Calculated properties

amorphous InGaZnO₄ with a low mass density of 5.24 g cm⁻³, In atom (neighbours O at 2.06, 2.12, 2.13, 2.24, 2.27 and 2.60 Å; nearest metal Ga at 3.11 Å; 4.0 Å from the defect) at an O vacancy holding one H (charge 0; as H on metal; the missing O was bonded to 2 Ga and 1 Zn; nearest metals Ga at 1.8 Å, Ga at 2.0 Å, Zn at 2.3 Å, In at 3.4 Å and In at 3.9 Å) by LAK on r2SCAN geometries (remark: a learned potential made the glass; it may ionize in a larger cell; this form is never the stable one in HSE06) → s contribution to the local spin moment in the PAW sphere 0.002 electrons, spin-up minus spin-down p occupancy of the atom's PAW sphere 0.000 electrons, d component of the site-projected spin magnetisation (PAW sphere) 0.000 electrons